With RPBE, we obtain for S at the Σ9 (114)[1-10] symmetric tilt grain boundary in bcc W (one solute atom per 0.85 nm²) (remark: only its sign in r2SCAN was checked against measurements) a Rice-Wang change in work of separation per solute atom, solute at its most stable site on either fracture surface (negative if embrittling) of -2.52 eV.
With GGA-PBEsol, we obtain for Zr replacing Al at the (101)[010] STGB in θ-CuAl<sub>2</sub> (solute coverage of one atom per 0.92 nm²) (remark: not checked against measurements; a lower structure of the clean boundary exists) a Rice-Wang change in work of separation per solute atom, solute at its most stable site on either fracture surface (negative if embrittling) of 0.21 eV.
With GGA-PBEsol, we obtain for nickel at the coherent heterophase boundary joining the (111) plane of rhodium to the (0001) plane of ruthenium (1 solute per 0.75 nm², 1:1 surface unit cell match, twist angle 0°, Ru strain -0.6% and -0.6%) (remark: the same calculation in r2SCAN missed its lab check; an idealized interface, with no sites tried inside the Ru; the conductor would break within itself first) a Rice-Wang change in work of separation per solute atom, solute on the Ru fracture surface (negative if embrittling) of 0.55 eV.
With RPBE, we obtain for interstitial F atom at the (011) twin interface of TiSi<sub>2</sub> (C54) (one solute per 1.13 nm² of boundary, lattice parameters ordered a < b < c) (remark: not checked against measurements; the fracture surfaces are metastable; may depend strongly on the coverage) a change in Griffith work of interfacial separation per solute atom (Rice-Wang, negative if embrittling), solute kept at the site where cleavage finds it of -3.63 eV.
With RPBE, we obtain for interstitial F at the metastable form of the coincidence interface of Al3Sc(111) with N-terminated wurtzite AlN(000-1) (1 solute per 1.16 nm², 4:13 surface unit cell match, twist angle 13.9°, AlN strain 3.2% and 3.2%) (remark: the same calculation in r2SCAN missed its lab check; an idealized interface, with no sites tried inside the AlN; the clean interface may be only metastable; the conductor would break within itself first; the fracture surfaces are metastable; includes a transfer of charge that parted faces wouldn't have) a solute-induced change in the work of separation per solute atom in the Rice-Wang model, solute on the AlN side after fracture (negative = embrittling) of 1.39 eV.
Calculations on Ti replacing Si at the Σ9 (221) symmetric tilt grain boundary about [1-10] in fluorite-type CoSi<sub>2</sub> (solute coverage of one atom per 1.27 nm²) with RPBE (remark: not checked against measurements) yield a change in Griffith work of interfacial separation per solute atom (Rice-Wang, negative if embrittling), solute kept at the site where cleavage finds it of 1.38 eV.
Calculations on Bi at the bcc Mo Σ3(110) twist grain boundary (solute coverage of one atom per 0.84 nm²) with r²SCAN (remark: only its sign was checked against measurements) yield a Rice-Wang change in work of separation per solute atom, solute at its most stable site on either fracture surface (negative if embrittling) of -3.83 eV and a Δ(2γ_int), solute at its most stable site on either fracture surface of -0.73 J m-2.
Calculations on Co_Al substitutional defect at the coincidence-site interface of RuAl(110) and Ta-terminated WC-structured TaN(0001) (1 solute per 1.51 nm², 6:10 surface unit cell match, twist angle 24.7°, TaN strain 1.6% and -0.5%) with GGA-PBEsol (remark: the same calculation in r2SCAN missed its lab check; an idealized interface, with no sites tried inside the TaN; the conductor would break within itself first) yield a solute-induced change in the work of separation per solute atom in the Rice-Wang model, solute on the RuAl side after fracture (negative = embrittling) of 0.51 eV.